Calculated properties

Formula; Space group; Functional; Formation energy [eV per atom]
diaboleite (Pb2Cu(OH)4Cl2); -; r2SCAN+rVV10; -1.18
BaSr2Ge3O9; P-1; r2SCAN; -2.53